{"compound": "orthorhombic Ga9Pt2La3", "space_group": "Immm, No. 71", "method": "r²SCAN", "imaginary part of the interband dielectric function at 0.5 eV": 53, "imaginary part of the interband dielectric function at 0.75 eV": 41, "imaginary part of the interband dielectric function at 1 eV": 40, "imaginary part of the interband dielectric function at 1.25 eV": 34, "imaginary part of the interband dielectric function at 1.5 eV": 29, "imaginary part of the interband dielectric function at 2 eV": 27}
{"compound": "NaAlGe", "space_group": "P4/nmm", "method": "r²SCAN", "imaginary part of the interband dielectric function at 0.5 eV": 1.9, "imaginary part of the interband dielectric function at 0.75 eV": 2.0, "imaginary part of the interband dielectric function at 1 eV": 1.1, "imaginary part of the interband dielectric function at 1.25 eV": 1.7, "imaginary part of the interband dielectric function at 1.5 eV": 1.8, "imaginary part of the interband dielectric function at 2 eV": 3.1}
{"compound": "rhombohedral TaRb2Po3O12", "space_group": "R-3m, No. 166", "method": "r²SCAN", "imaginary part of the interband dielectric function at 0.5 eV": 0.38, "imaginary part of the interband dielectric function at 0.75 eV": 2.8, "imaginary part of the interband dielectric function at 1 eV": 4.0, "imaginary part of the interband dielectric function at 1.25 eV": 1.8, "imaginary part of the interband dielectric function at 1.5 eV": 2.1, "imaginary part of the interband dielectric function at 2 eV": 2.6}
{"compound": "Ca2RhO3", "space_group": "Immm", "method": "r²SCAN", "imaginary part of the interband dielectric function at 0.5 eV": 1.6, "imaginary part of the interband dielectric function at 0.75 eV": 6.5, "imaginary part of the interband dielectric function at 1 eV": 4.5, "imaginary part of the interband dielectric function at 1.25 eV": 1.7, "imaginary part of the interband dielectric function at 1.5 eV": 0.87, "imaginary part of the interband dielectric function at 2 eV": 0.41}